First-principles data

PBE+D3(BJ) gives Cu2PI (space group P-6m2) an E_f of 0.27 eV atom⁻¹.
MACE-MPA-0 (machine-learned potential) gives BaCaHfZrO6 (space group F-43m) an E_f of -3.38 eV atom⁻¹.
PET-OMat-S (machine-learned potential) gives Fe3Ni3C2 (space group C2) an E_f of 0.06 eV atom⁻¹.
GGA-PBEsol predicts that RuIn2 (space group Fddd) has an E_f of 0.03 eV atom⁻¹.
DFT-LDA gives SiSSe (space group P3m1) an E_f of -0.53 eV atom⁻¹.
PET-MAD-S 1.6 (machine-learned potential) predicts that Sn3Ge5Si4 (space group P3m1) has an E_f of 0.11 eV atom⁻¹.
GGA-PBEsol gives polarite (BiPd) an E_f of -0.28 eV atom⁻¹.
As measured, Nb2O5 (phase not stated) has a formation enthalpy of -462.96 kcal/mol (298 K). SevenNet-l3i5+D3(BJ) (machine-learned potential) gives Nb2O5 (space group Pbam) an E_f of -2.41 eV atom⁻¹.
rSCAN predicts that CoPtNi2 (space group P4mm) (remark: doubtful: it includes the strain energy of another functional's geometry) has an E_f of -0.02 eV atom⁻¹.
GGA-PBEsol predicts that a sheet of HfSnS2Se2 has an E_f of -0.86 eV atom⁻¹.
PBE+D3(BJ) gives Sn3Ge3Si2 (space group Pmm2) an E_f of 0.12 eV atom⁻¹.
Experiment gives TaN (phase not stated) a formation enthalpy of -252 kJ/mol, or -1.31 eV/atom (298 K). optB86b-vdW gives θ-TaN (space group P-6m2) an E_f of -1.37 eV atom⁻¹.
PBE+D3(BJ) predicts that Zr2I3Br3 (space group Pm) has an E_f of -1.44 eV atom⁻¹.
r2SCAN+rVV10 predicts that GeAs2S2Te2 (space group R3m) (remark: doubtful: it includes the strain energy of another functional's geometry) has an E_f of 0.06 eV atom⁻¹.
GGA-PBE predicts that In6SbBi (space group P-6m2) has an E_f of 0.10 eV atom⁻¹.
PET-OMat-S (machine-learned potential) predicts that PtAg4 (space group Im-3m) has an E_f of 0.38 eV atom⁻¹.